{"compound": "LuO(OH)", "space_group": "Pnma", "method": "r2SCAN", "shear modulus [GPa]": 48, "Young's modulus [GPa]": 124}
{"compound": "(H3O)2SnCl6·8H2O", "space_group": "P2_1/c", "method": "r2SCAN+rVV10", "shear modulus [GPa]": 8, "Young's modulus [GPa]": 20}
{"compound": "LiCrVO4", "space_group": "Imma", "method": "r2SCAN+U", "shear modulus [GPa]": 68, "Young's modulus [GPa]": 174}
{"compound": "Mg4Rh7Ge6", "space_group": "Im-3m", "method": "r2SCAN", "shear modulus [GPa]": 59, "Young's modulus [GPa]": 157}
{"compound": "RbMg6(BF4)F12", "space_group": "P-1", "method": "r2SCAN", "shear modulus [GPa]": 32, "Young's modulus [GPa]": 80}
{"compound": "Te6S3O20", "space_group": "Pmn2_1", "method": "r2SCAN+D4", "shear modulus [GPa]": 21, "Young's modulus [GPa]": 52}
{"compound": "CoCu2GaSb2", "space_group": "I212121", "method": "r2SCAN+rVV10", "shear modulus [GPa]": 33, "Young's modulus [GPa]": 89}
{"compound": "ZnBeTe2", "space_group": "I-42d", "method": "r2SCAN+rVV10", "shear modulus [GPa]": 33, "Young's modulus [GPa]": 83}
{"compound": "CaYNi4", "space_group": "F-43m", "method": "r2SCAN", "shear modulus [GPa]": 44, "Young's modulus [GPa]": 117}
{"compound": "KSr5Cr8P8", "space_group": "Amm2", "method": "r2SCAN+rVV10", "shear modulus [GPa]": 22, "Young's modulus [GPa]": 53}
{"compound": "Ac3BC2N", "space_group": "P2/m", "method": "r2SCAN", "shear modulus [GPa]": 36, "Young's modulus [GPa]": 95}
{"compound": "Ba3Nd2Ag2O5Te2", "space_group": "Cmc2_1", "method": "r2SCAN", "shear modulus [GPa]": 26, "Young's modulus [GPa]": 68}
{"compound": "RuO2", "space_group": "Pa-3", "method": "r2SCAN", "shear modulus [GPa]": 160, "Young's modulus [GPa]": 399}
{"compound": "ordered In0.25Al0.75N", "space_group": "Pmn2_1", "method": "r2SCAN", "shear modulus [GPa]": 108, "Young's modulus [GPa]": 274}
{"compound": "NaCa3Mn4HSi8O23", "space_group": "P1", "method": "r2SCAN+U", "shear modulus [GPa]": 52, "Young's modulus [GPa]": 131}
{"compound": "TiO2", "space_group": "C2/m", "method": "r2SCAN", "shear modulus [GPa]": 44, "Young's modulus [GPa]": 115, "experiment": "TiO2 (phase not stated): Young's modulus 283 GPa (298 K, isotropic average from single-crystal elastic constants); TiO2 (rutile, P42/mnm): shear modulus 115 GPa"}